Simulation summary

According to MACE-MPA-0 (machine-learned potential), Ga6AlN3As4 in Imm2 ([010]–[001] shear strain: +3.38%) has a strain energy of 2.583 meV/atom and a tangential stress of 1.368 GPa.
According to r²SCAN, Y4HfZr3O14 in R-3m ((0001)-plane biaxial strain: +3%, cell clamped out of plane) (remark: doubtful) has a strain energy of 27.34 meV/atom.
According to GGA-PBEsol, Cd4Mg3S2Se5 in R3m (under biaxial strain of +2.4% in the (11-20) plane) has a strain energy of 9.006 meV/atom and an average in-plane stress (tensile positive) of 2.951 GPa.
According to SevenNet-0 (machine-learned potential), TaMo15 in Pm-3m (+1.5% biaxial strain in the (001) plane) has a strain energy of 4.914 meV/atom and an average in-plane stress (tensile positive) of 3.296 GPa.
At the LDA level, SnGe4Si7 in Cm (under biaxial strain of -2% in the (010) plane) shows a strain energy of 10.20 meV/atom and an average in-plane stress (tensile positive) of -3.780 GPa.
At the MACE-MPA-0 (machine-learned potential) level, FeCo6Ga3 in P2_1/m (-3% [100] uniaxial strain) shows a strain energy of 7.697 meV/atom and an axial stress under uniaxial loading (tensile positive) of -7.004 GPa.
According to LDA, AlGa4NP4 in R3m (under biaxial strain of -1.5% in the (0001) plane) has a strain energy of 5.441 meV/atom and an average in-plane stress (tensile positive) of -3.326 GPa.
At the GGA-PBEsol level, SnSeTe in C2/m (under biaxial strain of -1% in the (100) plane) shows a strain energy of 0.661 meV/atom and an average in-plane stress (tensile positive) of -0.292 GPa.
According to r²SCAN, orthorhombic BeSiN2 in Pna21 (-2.4% uniaxial strain along [010]) has a strain energy of 7.317 meV/atom and an axial stress under uniaxial loading (tensile positive) of -11.58 GPa.
According to GGA-PBEsol, BaSrCo4P8 in P4/mmm ((001)-plane biaxial strain: +3%, cell clamped out of plane) (remark: doubtful) has a strain energy of 23.54 meV/atom.
At the MACE-MPA-0 (machine-learned potential) level, Cu2ZnSi2 in C2/m (under biaxial strain of +1% in the (001) plane) shows a strain energy of 1.169 meV/atom and an average in-plane stress (tensile positive) of 1.233 GPa.
According to CHGNet 0.3.0 (machine-learned potential), BaCu2O2 in I4_1/amd (under biaxial strain of +2% in the (001) plane) has a strain energy of 3.320 meV/atom and an average in-plane stress (tensile positive) of 1.497 GPa.
According to r2SCAN+rVV10, BN in P-6m2 (+3% [1-100] uniaxial strain) has a strain energy of 20.73 meV/atom and an axial stress under uniaxial loading (tensile positive) of 25.30 GPa.
According to CHGNet 0.3.0 (machine-learned potential), Zr5Te4 in I4/m (under biaxial strain of -3% in the (001) plane) has a strain energy of 9.394 meV/atom and an average in-plane stress (tensile positive) of -1.877 GPa.
According to non-SCC DFTB (tight binding), alpha-quartz SiO2 in P3_221 ([11-20]–[0001] shear strain: +1.2%) has a strain energy of 0.261 meV/atom and a tangential stress of 0.562 GPa.
At the rev-vdW-DF2 level, TiMo2Se6 in P3m1 ([1-100]–[11-20] shear strain: +1.8%) shows a strain energy of 1.090 meV/atom and a tangential stress of 0.960 GPa.